[WC] Cu (remark: doubtful): G_H = 60.13 GPa, E_Hill = 162.0 GPa, elastic stiffness coefficient c11 = 217.8 GPa, elastic stiffness coefficient c12 = 155.8 GPa, elastic stiffness coefficient c44 = 93.51 GPa, Poisson's ratio (Voigt–Reuss–Hill average) = 0.347 [measured: shear modulus 45 GPa (fcc), Young's modulus 124 GPa (wire), C11 168.4 GPa (cubic, single crystal, 298 K), C12 121 GPa (fcc, single crystal), C44 75.6 GPa (fcc, single crystal, 298 K), Poisson's ratio 0.343 (rolled)]
[GGA-PBE] Al4NP2As (#160): G_H = 37.36 GPa, E_Hill = 97.87 GPa, elastic stiffness coefficient c11 = 126.6 GPa, elastic stiffness coefficient c12 = 72.18 GPa, elastic stiffness coefficient c13 = 46.51 GPa, elastic stiffness coefficient c33 = 192.8 GPa
[GGA-PBE] Sc4AlN5 (R-3m): G_H = 145.6 GPa, E_Hill = 353.4 GPa, elastic stiffness coefficient c11 = 412.5 GPa, elastic stiffness coefficient c12 = 115.1 GPa, elastic stiffness coefficient c13 = 88.06 GPa
[GGA-PBE] ZrO2 (Fm-3m): G_H = 116.3 GPa, E_Hill = 300.1 GPa, elastic stiffness coefficient c11 = 529.9 GPa, elastic stiffness coefficient c12 = 92.82 GPa, elastic stiffness coefficient c44 = 74.11 GPa [measured: Young's modulus 200 GPa (cubic, ceramic, 293 K), C11 410 GPa (cubic, single crystal, Y2O3-stabilised, 4-20 wt% Y2O3), C12 110 GPa (cubic, single crystal, Y2O3-stabilised, 4-20 wt% Y2O3), C44 60 GPa (cubic, single crystal, Y2O3-stabilised, 4-20 wt% Y2O3); ZrO2 (monoclinic, P21/c): shear modulus 96.5 GPa]
[PET-OMAD-S (machine-learned potential)] Hf2GaAl (Cmmm): G_H = 64.50 GPa, E_Hill = 163.9 GPa, Poisson's ratio (Voigt–Reuss–Hill average) = 0.270, longitudinal wave speed c_L in a polycrystal = 4.439 km/s, isotropic aggregate V_S = 2.490 km/s, elastic Debye temperature θ_D = 314.2 K
[GGA-PBEsol] ordered InSb0.25As0.75 (#215): G_H = 24.23 GPa, E_Hill = 63.07 GPa, elastic stiffness coefficient c11 = 74.44 GPa, elastic stiffness coefficient c12 = 42.33 GPa, elastic stiffness coefficient c44 = 31.92 GPa, Poisson's ratio (Voigt–Reuss–Hill average) = 0.302
[PET-MAD-S 1.6 (machine-learned potential)] YSc2In2N5 (#160): G_H = 109.4 GPa, E_Hill = 273.1 GPa, elastic stiffness coefficient c11 = 356.1 GPa, elastic stiffness coefficient c12 = 103.3 GPa, elastic stiffness coefficient c13 = 87.08 GPa, elastic stiffness coefficient c33 = 359.8 GPa
[PET-OMat-S (machine-learned potential)] Pb2GaVO6 (#123): G_H = 76.27 GPa, E_Hill = 196.1 GPa, elastic stiffness coefficient c11 = 245.5 GPa, elastic stiffness coefficient c12 = 118.4 GPa, elastic stiffness coefficient c13 = 110.6 GPa, elastic stiffness coefficient c33 = 208.3 GPa